Computed values

formula & symmetry & system & functional & remark & result \\
\hline
wurtzite InN & - & interstitial O atom, net charge: +1, unpaired electrons: 1 & DFT-PBEsol & from a small supercell, whose images affect the defect strongly; the host's gap nearly or wholly closes in this functional; rough, as an atom is too loosely held to be harmonic & on-site force constant of O along the softest direction 1.7 eV/Å²; O self-force constant in the principal direction of intermediate stiffness 10.9 eV/Å²; on-site IFC of O (stiffest axis) 34.5 eV/Å² \\
4-cation-layer (10$\bar{1}$0) free-standing slab of La$_2$O$_3$ in the hexagonal P-3m1 phase & - & indices based on a 3.9 × 3.9 × 6.1 Å unit cell, 2×1 supercell, coverage of 2 HF per 48 Å² on each side & HSE06 on r²SCAN+rVV10 geometries & not checked against measurements; sensitive to the arrangement of H & absolute difference in E$_{vac}$ between the top and bottom surfaces 0.01 eV \\
amorphous SiBCN with 8% H (modelled as Si28B24N54C8H10) & - & reaction B-C + CH3OH → B-OCH3 + H-C of one molecule with one B-C bond, at the bond with the lowest transition state found & r²SCAN on r²SCAN+rVV10 geometries & barely checked against measurements; the glass is a bond-switching model; this glass's gap and easiest reactions may be those of defects; probably about 0.2 eV too low, to judge by coupled cluster on molecules; the molecule may have easier ways to react & energy barrier relative to the most stable pre-reaction complex at the bond 1.54 eV \\
Cl-passivated Ge(111), one Cl per top Ge, with 7.2 nm⁻² O added by adsorption & - & removal of one surface atom as GeO(g), surface unit cell of 1.25 nm² & RPBE//r²SCAN+rVV10 & not checked against measurements; a rebuilt layer, which a real surface needn't reach; an upper bound & energy cost of removal at the easiest site found, with any ligands abstracted from the surface 2.50 eV \\
a free-standing (0001) film of 6 cation layers cut from wurtzite (P63mc) ZnO & - & 2×2 cell, with 1 × (Cl⁻ added on the positive face and H⁺ added on the negative face) per 36 Å² cell & r²SCAN+rVV10 & not checked against measurements & mean cation q$_{Bader}$ (cation layer 1 from the +P face) 1.24 e; mean cation q$_{Bader}$ (cation layer 2 from the +P face) 1.26 e; mean cation q$_{Bader}$ (cation layer 3 from the +P face) 1.27 e; mean cation q$_{Bader}$ (cation layer 4 from the +P face) 1.27 e; mean cation q$_{Bader}$ (cation layer 5 from the +P face) 1.27 e; mean cation q$_{Bader}$ (cation layer 6 from the +P face) 1.29 e \\
trigonal niobium nitride Nb$_2$N & P$\bar{3}$1m & solute Ta atoms, chemical-potential range limited by precipitation of the pure elements or by vacancies forming spontaneously, without other compounds as competing phases & PBEsol on r²SCAN geometries & not checked against measurements; a lower, disordered structure isn't counted; this route is in doubt & equilibrium interstitial diffusion activation energy Q in the Nb-rich limit, measured from its lowest-energy site 8.59 eV; equilibrium interstitial diffusion activation energy Q in the N-rich limit, measured from its lowest-energy site 10.20 eV \\
monoclinic HfO$_2$ & P2$_1$/c & Zr on the Hf site complexed with Ti on the Hf site, q = 0 & DFT-r2SCAN & - & Bader effective charge of an individual O atom at a distance of 0.5 Å from the defect center -1.23 e; Bader effective charge of an individual O atom at a distance of 2.3 Å from the defect center -1.29 e; Bader effective charge of an individual O atom at a distance of 2.4 Å from the defect center -1.32 e; Bader effective charge of an individual O atom at a distance of 2.5 Å from the defect center -1.29 e; Bader effective charge of an individual Hf atom at a distance of 2.7 Å from the defect center 2.65 e; Bader effective charge of an individual O atom at a distance of 2.8 Å from the defect center -1.22 e \\
amorphous In-Zn oxide (In:Zn = 5:1) & - & O atom (bonded to 3 In and 1 Zn; 2.42 Å from the defect) at an O vacancy holding two H (charge +2; as one H on metal and a hydroxyl; the missing O was bonded to 3 In; nearest metals In at 1.9 Å, In at 2.2 Å, In at 2.7 Å, In at 3.1 Å and In at 3.3 Å) & DFT-r2SCAN & such values missed their lab check; a learned potential made the glass & electric quadrupole coupling constant C_Q of the O-17 nucleus 3.52 MHz; electric field gradient asymmetry parameter 0.24 \\
clean (001) surface of silicon with 2×1 periodicity & - & reaction GeH3Cl(g) → GeH3* + Cl* (dissociative adsorption; the two halves go to facing atoms of two dimer rows) at whichever two nearby dimer atoms give the lowest path (bare Si and bare Si), surface cell area 2.36 nm² & r²SCAN+rVV10 & this method missed its lab check on barriers; a state with two lone dangling bonds may have a lower, spin-polarized form; the saddle may be that of another motion & E$_a$ from the adsorbed state 0.09 eV; max(E$_j$ − E$_i$) over all states i and later states j of the reaction path 0.09 eV \\
cubic molybdenum silicide Mo$_3$Si & Pm$\bar{3}$n & solute In atoms, chemical-potential range limited by precipitation of the pure elements or by vacancies forming spontaneously, without other compounds as competing phases & RPBE on r²SCAN geometries & not checked against measurements & equilibrium interstitial diffusion activation energy Q in the Mo-rich limit, measured from its lowest-energy site 9.30 eV; equilibrium interstitial diffusion activation energy Q in the Si-rich limit, measured from its lowest-energy site 8.07 eV \\
the reaction N2H4* → 2 NH2* on Mo(110) precovered with 2.3 (EtCp) per nm² & - & 1.75 nm² cell & harmonic transition-state theory on rev-vdW-DF2 & this method missed its lab check on clean surfaces' barriers & log10 k$_{fwd}$ (s⁻¹) at 200 °C 10.7; log10 k$_{fwd}$ (s⁻¹) at 300 °C 11.2; log10 k$_{fwd}$ (s⁻¹) at 400 °C 11.5; log10(k$_{rev}$/s⁻¹) at 300 °C, per site at unit coverages -14.0 \\
hydroxylated m-ZrO$_2$(001) (7.5 bridging OH nm⁻²) after exchange of 0.9 OH nm⁻² for Br & - & reaction OH(surface) + 1/2 Br2(g) → Br(surface) + 1/2 O2(g) + 1/2 H2(g), surface unit cell of 1.07 nm² & RPBE//r²SCAN+rVV10 & not checked against measurements & avg. reaction energy, zero to current coverage 1.98 eV \\
wurtzite AlN & - & N self-interstitial complexed with Sc on the Al site, most stable geometry for each charge state & DD-r²SCAN & not checked against measurements & Ω$_{rel}$ for q = +1 with E$_F$ at the valence-band maximum 17.6 Å^3; V$_{rel}$ (q = +1, E$_F$ = CBM) 24.6 Å^3; formation energy shift per percent of tensile biaxial (001) strain, q = +1, at E$_F$ = E$_V$ -410 meV/%; strain derivative of the defect formation energy for uniaxial stress along [100] (tensile strain positive), charge state +1, E$_F$ at the VBM, minimum over defect orientations -182 meV/%; strain coefficient of the formation energy (tension positive) for uniaxial loading along [100] with free lateral relaxation, most positive over orientations, charge +1, Fermi level at E$_V$ -74 meV/% \\
α-Al$_2$O$_3$ & - & N on the O site complexed with Mg on the Al site, charge -1, spin 1/2, about C1 symmetry, nucleus: Al with 1 N at 1.88 Å and 5 O at 1.88 to 1.97 Å, 1.88 Å from the atom with the most spin & DFT-HSE06 & the isotropic part lacks core polarization & ²⁷Al isotropic hyperfine coupling constant -26.3 MHz; b(²⁷Al) = (A$_∥$ − A$_{iso}$)/2 1.47 MHz \\
cubic zinc telluride ZnTe & F$\bar{4}$3m & stretched along [111], otherwise unconstrained & DFT-r2SCAN & - & strain perpendicular to both the pulling direction and [1$\bar{1}$0] at 13.5% axial extension -1.7 %; strain perpendicular to both the pulling direction and [1$\bar{1}$0] at 15% axial extension -1.7 %; strain perpendicular to both the pulling direction and [1$\bar{1}$0] at 17.5% axial extension -1.3 % \\
gaseous IrMeF2 & - & name: difluoro(methyl)iridium & binary-encounter-Bethe (BEB) theory on G0W0 levels//ωB97X-D3(BJ) & not checked against measurements & total ionization cross section at an incident electron energy of 70 eV 11.3 Å²; total ionization cross section at an incident electron energy of 100 eV 11.5 Å²; total ionization cross section at an incident electron energy of 200 eV 9.73 Å²; total ionization cross section at an incident electron energy of 500 eV 6.06 Å²; total ionization cross section at an incident electron energy of 1000 eV 3.76 Å² \\
normal spinel Al$_2$MgO$_4$ & - & interstitial Pt atom & G₀W₀@r²SCAN + r²SCAN relaxation energies & a lower state may be missing; spin-orbit coupling matters here, and is left out; less sure for a partly filled d or f shell; an unsure finite-size correction; the host's gap may be too narrow; the guest may have taken a host atom's site; not converged with the cell's size; not checked against measurements & E(+4/+2) - E$_{VBM}$ 2.77 eV \\
cubic beryllium selenide BeSe & F$\bar{4}$3m & under (111)[11$\bar{2}$] shear, all other stress components relaxed & HSE06 on r²SCAN geometries & on a coarse k-mesh that may miss the band edges & band gap at the r2SCAN maximum stress 1.33 eV \\
(0001) face of beta-Si$_3$N$_4$ bearing 6.0 NH$_2$ and 6.0 NH species per square nanometre & - & O atom (in C6H14O3V; bonded to V) of the adsorbed product of the step N-H* + VO(OiPr)3 → N-VO(OiPr)2* + iPrOH, surface coverage 0.67 nm⁻² & r²SCAN on r²SCAN+rVV10 geometries & the product may have lower forms & initial-state Bader charge of O (no core hole) -0.81 e \\
β-Ga$_2$O$_3$ & C2/m & Zr on the Ga site complexed with Li on the Ga site, charge +1, spin 1, on the Ga site with 4 O at a mean 1.84 Å and the Ga site with 6 O at a mean 2.00 Å, about C1 symmetry, nucleus: Ga with 4 O at 1.81 to 1.89 Å, 3.54 Å from the atom with the most spin & r²SCAN on HSE06 geometries & the sign means little, as η is near 1 & ⁶⁹Ga nuclear quadrupole coupling eQV_zz/h -21.7 MHz \\
SiHBr$_3$(ads) → SiHBr$_2$(ads) + Br(ads) on hexagonal MoSi$_2$(10$\bar{1}$1) (Si termination) & - & - & harmonic transition-state theory on rev-vdW-DF2 & this method missed its lab check on barriers; the surface itself rearranges; a bond is so stretched that an adsorbate may be little more than its pieces; the saddle is mainly another motion than the bond's breaking; further bonds break past the saddle & log10(k$_{rev}$/s⁻¹) at 300 °C, per site at unit coverages -0.8 \\
cubic BAs & F$\bar{4}$3m & under negative hydrostatic pressure & DFT-PBEsol & - & mean stress σ$_m$ in hydrostatic tension at 0.8% mean normal strain 3.19 GPa; mean stress σ$_m$ in hydrostatic tension at 2% mean normal strain 7.38 GPa; mean stress σ$_m$ in hydrostatic tension at 4% mean normal strain 13.0 GPa; mean stress σ$_m$ in hydrostatic tension at 6% mean normal strain 17.0 GPa; mean stress σ$_m$ in hydrostatic tension at 8% mean normal strain 20.0 GPa; mean stress σ$_m$ in hydrostatic tension at 10% mean normal strain 21.9 GPa \\
tetragonal Ta & P4$_2$/mnm & interstitial Rh diffusion & PBEsol on r²SCAN geometries & not checked against measurements; activation energies built on it missed their lab check & barrier to long-range 3D migration 1.29 eV \\
bare rutile GeO2(110) & - & ordered monolayer of the thiol C18H38S (R-SH → RS* + H*, R = octadecyl, H* on a surface anion), 3.74 molecules per nm², 2 per cell & optB88-vdW on rev-vdW-DF2 geometries & this kind of calculation missed its lab check; sensitive to the slab's thickness; such changes were mostly too negative & coating-induced work function change Δφ from the vacuum level shift under flat-band conditions -1.84 eV \\